Calculated properties

Crystal  Case  Method  Remark  Result
isolated Ge adatom on Pd(100)  -  r2SCAN+rVV10  not checked against measurements; the slab's magnetism may be an artefact  adatom adsorption energy, E_ads = E(slab+atom) − E(slab) − E(atom) -6.180 eV
reaction Ti(CH3)2Cp2(g) + 31/3 SiH2Cl2(g) → TiSi2(s) + 25/3 SiCl2(g) + 6 C2H4(g) + 13/3 H2(g) + 4 HCl(g)  -  CCSD(T) with measured sublimation enthalpies and rev-vdW-DF2's formation energy of the solid  -  heat of reaction at 298 K (ΔH) 16.55 eV
product complex of the gas-phase abstraction Cu(iPr-amd) + O → Cu(CH3CH(CH3)NC(CH3)NC(CH3)CH3) + OH  triplet; iPr-amd: N,N'-diisopropylacetamidinate  r2SCAN-D4//ωB97X-D3(BJ)  not checked against measurements  ΔH(298 K) relative to separated reactants -417.4 kJ/mol
bare GaP(110)  etch step HCl(g) → Cl (on 1 Ga) + H (on 1 P) (HCl splitting its H-Cl bond, starting over Ga and P), 1.25 nm² cell  RPBE//r2SCAN+rVV10  not checked against measurements  adsorption energy of the reactant in the initial state, negative when bound 0.07 eV; ΔE_rxn (separated reactants → product) -0.80 eV; overall reaction energy of the same dissociative step from non-interacting reactants to the most stable final state found (which may not be bonded as written) -1.00 eV
amorphous In-Zn-O with In:Zn = 1:2  Zn atom (bonded to 4 O at 1.94 to 2.08 Å), quenched sample no. 7, free of defects  r2SCAN with semicore states  such values missed their lab check; a learned potential made the glass  QCC C_Q for Zn-67 17.7 MHz
amorphous mixed oxide of indium, gallium and zinc in the atomic proportions 2:3:1  O atom (neighbours Ga at 1.92 Å (which has 4 O), Ga at 2.15 Å (5 O), In at 2.17 Å (5 O), In at 2.26 Å (6 O)), quenched sample no. 7, free of defects  HSE06 ΔSCF on r2SCAN geometries  not checked against measurements; a learned potential made the glass  O 1s core-level shift (CLS) from the mean O binding energy in the pristine film 0.44 eV
Zr at the Rh/SiO2 coincidence phase boundary, (111) plane of Rh against the O-terminated (0001) plane of α-quartz SiO2  1 solute per 0.81 nm², 13:4 surface unit cell match, twist angle 13.9°, SiO2 strain -1.5% and -1.5%  DFT (PBEsol)  not checked against measurements; an idealized interface, with no sites tried inside the SiO2  min E_seg vs. substitutional solute in bulk Rh (E_seg < 0: segregation favored) -3.64 eV
WCl5 adsorbed on Si0.5Ge0.5(100), with OH on each dimer's Si and H on its Ge, on alternate sides of the row  coverage 0.82 per nm², intact  RPBE-D3//r2SCAN+rVV10  not checked against measurements; the gap nearly closes, so it's sensitive to the cell and method; one random arrangement of the alloy  energy of adsorption, negative when adsorption is favorable -1.21 eV